Simulation summary

With PBEsol (partly with r2SCAN force constants) + T-matrix, we obtain for an antimony-on-aluminum substitution (Sb$_{Al}$) in B3 aluminum arsenide (charge state q = 0) (remark: not checked against measurements; from a small supercell, whose images affect the defect strongly) a resonant frequency of phonon–defect scattering of 1.3 THz. Calculations on a freestanding [110]-oriented nanowire, 0.78 nm in diameter, of ruthenium monosilicide (RuSi) (Pm$\bar{3}$m) (periodic Ru$_8$Si$_8$ cell of 16 atoms, current parallel to the wire, at 300 K) with PBEsol on rescaled r2SCAN geometries (remark: not checked against measurements) yield a Sharvin conductance at a Fermi-level offset of -0.2 eV of 5.26 G₀, a Sharvin conductance at a Fermi-level offset of -0.1 eV of 6.02 G₀, a Sharvin conductance at a Fermi-level offset of +0.1 eV of 5.05 G₀ and a Sharvin conductance at a Fermi-level offset of +0.2 eV of 4.27 G₀. With HSE06, we obtain for an N vacancy in the near-interface region of Si$_3$N$_4$ on polar-face GaN (in GaN, 6.0 Å from interface 2 (GaN (000$\bar{1}$), N face, against Si$_3$N$_4$), 4 Ga neighbours) (remark: one site in one model; a metastable level; this method missed its lab check) a defect level above the GaN VBM for a change of charge from +2 to +1 with atoms frozen in the initial-state geometry of 1.26 eV, a relaxation energy after the vertical transition from charge +2 to +1 of 0.91 eV and a mass-weighted distortion ΔQ (+2/+1) of 3.6 amu^½ Å. With r2SCAN-D4//ωB97X-D3(BJ), we obtain for I atom elimination from CBr$_3$I upon gas-phase electron capture to leave the CBr$_3$⁻ anion (remark: not checked against measurements) a thermochemical onset at 0 K of -0.83 eV. With r2SCAN, we obtain for the (110)-oriented twin boundary within monoclinic HfO$_2$ (remark: a lower structure may exist) a shortest Hf-Hf distance of 3.28 angstrom, a shortest Hf···O contact of 2.00 angstrom and a shortest O-O distance of 2.49 angstrom. With HSE06 on r2SCAN+rVV10 geometries, we obtain for t-phase ZrO$_2$ (P42/nmc) with 12.5% Ga (cation-site basis) and 3.12% compensating O vacancies (O-site basis) (on a (111) polar-phase template at +2% epitaxial strain, in its own energetically favored orientation, one Zr$_{28}$Ga$_4$O$_{62}$ quasirandom configuration) (remark: not checked against measurements; the tetragonal cell is distorted, and is tetragonal only on average) a theoretical electronic band gap (counting any defect levels) of 5.5 eV. With binary-encounter-Bethe (BEB) theory on Hartree-Fock orbitals with an ωB97M-V threshold, we obtain for gaseous FeCp(CO)2 (name: dicarbonyl(cyclopentadienyl)iron) (remark: not checked against measurements; Hartree-Fock's electronic state may differ from DFT's) an electron-impact ionisation rate coefficient for Maxwellian electrons at kT = 2 eV of 5.6e-16 m³/s, an electron-impact ionisation rate coefficient for Maxwellian electrons at kT = 3 eV of 3.5e-15 m³/s, an electron-impact ionisation rate coefficient for Maxwellian electrons at kT = 5 eV of 2e-14 m³/s and an electron-impact ionisation rate coefficient for Maxwellian electrons at kT = 10 eV of 1.1e-13 m³/s. Calculations on Ti on Ga's site in CuAu-ordered GaAlAs2 (P-4m2) (an ordered alloy) with r2SCAN with HSE06 band edges (remark: this method missed its lab check on levels) yield a zero-phonon line for electron capture in charge state +1 of 1.10 eV, a relaxation energy for electron capture in charge state +1 of 0.11 eV, an average phonon energy for electron capture in charge state +1 of 33 meV, a lower bound on the Huang–Rhys factor S for electron capture in charge state +1 of 3.4, a classical activation energy for non-radiative electron capture by a centre of charge +1 of 2.14 eV and an emission linewidth at room temperature for electron capture by the +1 charge state of 0.19 eV. Calculations on Ir on pristine free-standing 1L h-BN (single atom) with r2SCAN+rVV10 (remark: not checked against measurements; assumes that the spin changes freely) yield a penetration barrier through the sheet from the landing site of 5.90 eV. With r2SCAN ΔSCF on r2SCAN+rVV10 geometries, we obtain for a C atom (in C2H4O; bonded to H, O and C, and to O of the surface) of reacted MeCHO (bonded to the surface, from which H2O came loose) on amorphous Al$_2$O$_3$ with 7.2 OH groups/nm² (surface concentration Γ = 0.90 nm⁻²) (remark: one small patch, and a learned potential made the glass; the surface is metastable, as it has a lower form; other products may be lower) a C 1s BE (vs. E$_{vac}$ of the adsorbate-free surface, one-point calibration to experiment) of 292.73 eV. With r2SCAN, we obtain for silver in place of an tungsten atom in amorphous W$_4$N (mean of the per-site values) (remark: not checked against measurements; a learned potential made the glass; only 2 sites gave a value; sites were chosen for an easy hop of the host's atom) a binding energy to a neighboring W vacancy (positive = attractive) of 0.43 eV, a ΔE‡ for the hop into a neighboring W vacancy of 0.24 eV and a ΔE$_a$ vs W self-diffusion, vacancy hop (barrier difference − binding) of -1.13 eV. With HSE06 (partly with r2SCAN force constants) + T-matrix and Boltzmann transport, we obtain for a sulfur-on-oxygen substitution (S$_{O}$) in indium gallium zinc oxide (ZnInGaO$_4$) (R3m) (ordered model, O site with 1 Ga and 3 Zn nearest neighbors, neutral defect density 1e20 cm⁻³) (remark: the same calculation in r2SCAN missed its lab check; the real, disordered material conducts heat much less well) a mean phonon relaxation rate due to defect scattering at 0.5 THz of 0.0048 ns⁻¹, a mean phonon relaxation rate due to defect scattering at 1 THz of 0.092 ns⁻¹, a mean phonon relaxation rate due to defect scattering at 1.5 THz of 0.74 ns⁻¹, a mean phonon relaxation rate due to defect scattering at 2 THz of 5.6 ns⁻¹, a mean phonon relaxation rate due to defect scattering at 3 THz of 50 ns⁻¹ and a mean phonon relaxation rate due to defect scattering at 4 THz of 44 ns⁻¹.